| Crystal | Case | Functional | Remark | Result |
|---|---|---|---|---|
| clean Co(0001) | C atom (bonded to 2 O and C, and to Co of the surface) of intact adsorbed CF3COOH, at a coverage of 1.19/nm² | r2SCAN ΔSCF on r2SCAN+rVV10 geometries | its lab check passed, but had no case like this | EB(C 1s) (EF = 0, calibrated to one experimental line) 286.34 eV |
| low-cristobalite SiO₂(101) covered with OCH₃ at an areal density of 4.9 nm⁻² | C atom (in C2H6N; bonded to 3 H and N; one of 2 alike) of reacted SiMe3(NMe2) (split into C3H9Si (on O) and C3H9N (with CH3 from the slab, with no bond to the surface)), at a coverage of 0.61/nm² | r2SCAN ΔSCF on r2SCAN+rVV10 geometries | its lab check passed, but had no case like this; other products may be lower | C 1s BE (vs. E_vac of the adsorbate-free surface, one-point calibration to experiment) 290.14 eV |
| clean Cu₂O(111) slab | C atom (in CH3AlCl; bonded to 3 H and Al) of reacted AlMe2Cl (split into CH3AlCl (on Cu and O) and CH3O (with O from the slab, with no bond to the surface)), at a coverage of 0.81/nm² | HSE06 ΔSCF on r2SCAN+rVV10 geometries | its lab check passed, but had no case like this; another termination may be more stable; the surface is metastable, as it has a lower form; other products may be lower | C 1s BE (vs. E_vac of the adsorbate-free surface, one-point calibration to experiment) 289.14 eV |
| amorphous Al₂O₃ surface with OH at an areal density of 7.2 nm⁻² | C atom (in C12H33N4Zr; bonded to 2 H, N and C; one of 4 alike) of reacted Zr(NEtMe)4 (turned into C12H33N4Zr (with H from the slab, on O)), at a coverage of 0.45/nm² | PBEsol ΔSCF on r2SCAN+rVV10 geometries | its lab check passed, but had no case like this; one small patch, and a learned potential made the glass; the surface is metastable, as it has a lower form; other products may be lower | C 1s BE (vs. E_vac of the adsorbate-free surface, one-point calibration to experiment) 290.78 eV |